Calculated properties

We ran DFT (r2SCAN) on Al5 Ga2 Sc4 [P2/m] and found that its average partial charge on scandium by Bader partitioning is 1.36 e, its average partial charge on gallium by Bader partitioning is -1.39 e and its average partial charge on aluminum by Bader partitioning is -0.53 e. When B2 Mg2 Rh5 Sb1 [P4/mbm] is calculated with DFT (r2SCAN), the average partial charge on magnesium by Bader partitioning is 1.64 e, the average partial charge on rhodium by Bader partitioning is -0.71 e, the average partial charge on boron by Bader partitioning is -0.06 e and the average partial charge on antimony by Bader partitioning is 0.39 e.